According to harmonic transition-state theory on rev-vdW-DF2, the reaction CH3C(CH3)C(CH3)CH3* → CH3C(CH2)C(CH3)CH3* + H* on Al-terminated RuAl(100) (remark: this method missed its lab check on barriers) has a 200 °C forward rate constant, log10(k/s⁻¹) of 3.6, a 300 °C forward rate constant, log10(k/s⁻¹) of 5.2, a 400 °C forward rate constant, log10(k/s⁻¹) of 6.4, a log10 of the reverse reaction rate per site in s⁻¹ at unit coverages and 300 °C of 1.0 and a log10 γ at 300 °C, γ = reaction probability per gas-surface collision of -8.1.